Computed values

At the DFT (PBE) level, trigonal TiMoC in #156 shows a unit-cell parameter a of 3.014 angstrom, a cell length c of 4.822 angstrom, a theoretical density of 6.819 g/cm3, an average nearest-neighbor distance ⟨dNN⟩ of 2.119 angstrom and a shortest interatomic distance of 2.115 angstrom.
According to DFT (PBE), rhombohedral Ga2Al3Sb5 in #160 has a unit-cell parameter a of 4.406 angstrom and a cell length c of 53.85 angstrom.
At the DFT (PBE) level, the (110) surface of rutile HfO2 in P42/mnm (3.5 Å film) shows a WF of 5.84 eV. When HfO2 (phase not stated) is measured, the work function is 2.82 eV (apparent (Richardson) work function, above 1500 K, thermionic emission).
At the DFT (PBE) level, a (001) thin film of NaCl (roughly 14 Å in thickness, outermost Na sites occupied by K) shows a computed band gap Eg of 4.70 eV.
According to DFT-LDA, InAlO3 in Cm has an electron effective mass m* of 0.26 m_e.
According to DFT (PBEsol), a neutral Tl-site vacancy (V(Tl)) in hexagonal TlScS2 in #194 (+1% biaxial strain in the (0001) plane, 32-atom supercell) has an average outward relaxation of the first-neighbor shell around the defect of 0.040 angstrom and a maximum atomic displacement in the host lattice of 0.043 angstrom.
At the DFT (PBEsol) level, Cs2PbSnBrCl5 in I4mm shows an electron effective mass m* of 0.23 m_e.
According to DFT (PBE), the monoclinic PdNi3GeSi (010) surface in #11 (3.8 Å thick film) has a WF of 4.73 eV.
According to PET-OMat-S (machine-learned potential), the monoclinic ZrTiO4 (010) surface in #7 (5.0 Å thick film) has a surface energy γ of 0.66 J m-2.
According to DFT (PBEsol), the tetragonal SnGeTe2 (110) surface in #123 (9.2 Å thick film) (remark: doubtful) has a WF of 4.03 eV.
According to TPSS, monoclinic Zr2TiPdSi4 in #6 has a density of states N(E) averaged over approximately EF ± 0.4 eV of 0.436 states/eV per atom.
According to r2SCAN meta-GGA, the tetragonal V3B2 (100) surface in #127 (8.6 Å thick film) has a density of states N(E) averaged over approximately EF ± 0.2 eV of 0.633 states/eV per atom.
At the r2SCAN meta-GGA level, trigonal GaAlPAs in #156 shows a formation energy from the elements of -0.58 eV per atom.
According to DFT-LDA, a neutral Al-site vacancy (V(Al)) (site 2 of 4) in monoclinic GaAl4As4Sb in #8 (30 atoms per supercell, pure elements as reference) (remark: doubtful: it includes the strain energy of another functional's geometry) has an E_f of 3.82 eV.
According to MACE-MPA-0 (machine-learned potential), the beta-Si3N4 (0001) surface (5.8 Å thick film) has a surface energy γ of 2.60 J m-2. As measured, Si3N4 (phase not stated) has a mean surface energy of 1.8 J/m² (clean powder surface).
According to DFT (PBEsol), the (010) surface of In2Ga2As3Sb in Cm (10.6 Å film) has an IP of 4.79 eV.
According to HSE06+D3(BJ), monoclinic In3Al5P8 in #8 has a computed max. energy gap near EF of 2.164 eV and a computed ε(lowest unoccupied) − ε(highest occupied) of 2.164 eV.
According to PBEsol+D3(BJ), triclinic CdHg5Te6 in #1 has a computed max. energy gap near EF of 0.370 eV and a computed ε(lowest unoccupied) − ε(highest occupied) of 0.370 eV.
At the MACE-MPA-0 (machine-learned potential) level, chalcopyrite-type ZnSnSb2 shows a formation energy from the elements of -0.06 eV per atom.
At the mBJ level, substitutional Ir on the Ni site (Ir(Ni)) in half-Heusler ScNiSb (substituted fraction x = 1/8) shows a computed ε(lowest unoccupied) − ε(highest occupied) of 0.000 eV.
At the DFT-LDA level, a neutral Sr vacancy in Sr2HfSnO6 in I4/m (30-atom cell) shows a total magnetic moment per cell of 1.925 μB and a largest local magnetic moment (spin contribution) of 0.183 μB.
According to r2SCAN meta-GGA, the rutile GeO2 (100) surface (11.2 Å thick film) has a computed min. direct gap of 2.308 eV. Measurements on bulk GeO2 (rutile, P42/mnm) find a band gap of 4.68 eV.
At the DFT (PBEsol) level, substitutional Al on the Cd site (Al(Cd)) (next to 4 Br and 2 S) in monoclinic CdSbS2Br in #12 (substituted fraction x = 1/6) shows a substitution energy of -0.17 eV.
According to PET-MAD-S 1.6+D3(BJ) (machine-learned potential), orthorhombic Zn5S3SeTe in #44 has a compression modulus of 68 GPa.